Computed values

La3Cu4In4 (I-43m); TM; DOS within ~0.4 eV of EF 0.487 states/eV per atom
Ca3Ni2Sn4 (C2/m), point defect Sb_{Sn} (9-fold site), substitution level 1/16; rVV10; DOS within ~0.4 eV of EF 0.542 states/eV per atom
L12 MnNi3 (Pm-3m), Mo substituting for Ni, 16.7% Mo; r2SCAN meta-GGA (remark: doubtful: the average over energy may be far from the value at the Fermi level itself, and can even change the other way); DOS within ~0.4 eV of EF 0.650 states/eV per atom; spin polarisation of the electronic states near the Fermi level -44.82 %
CaMg8Rh4 (C2/m), point defect B_{i}^0, supercell size: 26 atoms; MGGAC; DOS within ~0.4 eV of EF 0.419 states/eV per atom
Y5Ni2As (Fmmm), point defect V_{Y}^0 (3-fold site), supercell size: 32 atoms; HSE06 hybrid DFT; DOS within ~0.4 eV of EF 0.617 states/eV per atom
Zr3Ti4N7 (R-3m), vanadium-on-Zr substitution (site 2 of 2), 11.1% V doping; DFT (PBEsol); DOS within ~0.4 eV of EF 0.390 states/eV per atom; spin polarisation of the electronic states near the Fermi level 1.70 %; net spin magnetisation per cell 1.185 Bohr magnetons; largest local spin magnetic moment μ_spin 0.938 Bohr magnetons
TiNbMo2Al12 (I4/mmm), point defect V_{Mo}^0, supercell size: 32 atoms; LAK; DOS within ~0.4 eV of EF 0.233 states/eV per atom
ScHfMo4 (F-43m), point defect Hf_{Sc}^0, supercell size: 24 atoms; r2SCAN+D3(BJ)-ATM+SOC; DOS within ~0.4 eV of EF 0.702 states/eV per atom
HfTiNbTe6 (Cm); r2SCAN+D3(BJ); DOS within ~0.4 eV of EF 0.502 states/eV per atom; Hill-averaged shear modulus GH 16.42 GPa; isotropic Young's modulus in the Voigt–Reuss–Hill (VRH) scheme 41.51 GPa; E_mix (ref. Hf2NbTe6 and Ti2NbTe6, both C2/m) 3.872 meV atom⁻¹; Poisson's ratio (Voigt–Reuss–Hill average) 0.264
Y3Zr2N4 (P-3m1), point defect V_{Y}^0 (6-fold site), supercell size: 36 atoms; r2SCAN+D3(BJ)-ATM; DOS within ~0.4 eV of EF 0.440 states/eV per atom
Li2CdGe (Fm-3m), point defect V_{Cd}^0, supercell size: 32 atoms; DFT (PBEsol); DOS within ~0.4 eV of EF 0.325 states/eV per atom
SrRh6GeAs3 (P-6m2), Sb substituting for As, 1 in 9; DFT (PBEsol); DOS within ~0.4 eV of EF 0.460 states/eV per atom
SrMgLaIn (F-43m); DFT (PBEsol); DOS within ~0.4 eV of EF 0.734 states/eV per atom
TiRu2IrCo4 (C2/m), Fe substituting for Co (site 1 of 3), 1 in 16; HISS (remark: doubtful: the cells may be in different spin or electronic states, so their differences needn't come from the stated change); DOS within ~0.4 eV of EF 0.329 states/eV per atom; net spin magnetisation per cell 35.89 Bohr magnetons
BaZn2Al (R3m), point defect V_{Ba}^0, supercell size: 32 atoms; r2SCAN meta-GGA; DOS within ~0.4 eV of EF 0.530 states/eV per atom
Ba3Ir4Ge16 (Fmmm), Sr substituting for Ba (18-fold site), 1 in 6; DFT (PBEsol); DOS within ~0.4 eV of EF 0.439 states/eV per atom